First-principles data

We ran DFT-LDA on vacancy-compensated Sr-doped Pca2₁ Hf$_{0.5}$Zr$_{0.5}$O$_2$, Sr on 3.12% of cation sites and vacancies on 1.56% of O sites (epitaxially strained to the (001) plane of the polar phase at +2% biaxial strain, in its own lowest-energy orientation, single Zr$_{16}$Hf$_{15}$SrO$_{63}$ SQS) (remark: not checked against measurements) and found that its energy relative to the polar Pca21 film is -14.1 meV per formula unit.
When HfO$_2$ in the polar orthorhombic phase (space group Pca2_1, No. 29) with uncompensated V_O on 3.12% of O sites (sharing the in-plane lattice of the polar phase's (001) film at +2% biaxial strain, in the orientation where its own energy is lowest, Hf$_{32}$O$_{62}$ computational cell) is calculated with r²SCAN+rVV10 (remark: not checked against measurements), the energy relative to the polar Pca21 film is -8.6 meV per formula unit.
When vacancy-compensated Y-doped Pca2₁ ZrO$_2$, Y on 12.5% of cation sites and vacancies on 3.12% of O sites (epitaxially strained to the (001) plane of the polar phase at 0% biaxial strain, in its own lowest-energy orientation, single Zr$_{28}$Y$_4$O$_{62}$ SQS) is calculated with r²SCAN (remark: not checked against measurements; a more distorted form of the stress-free polar phase is lower), the energy relative to the polar Pca21 film is 0.0 meV per formula unit.
We ran DFT-LDA on the P21/c monoclinic phase of HfO$_2$ with Sn dopants occupying 6.25% of cation sites (epitaxially strained to the (001) plane of the polar phase at 0% biaxial strain, in its own lowest-energy orientation, single Hf$_{30}$Sn$_2$O$_{64}$ SQS) (remark: not checked against measurements) and found that its energy relative to the polar Pca21 film is -38.9 meV per formula unit.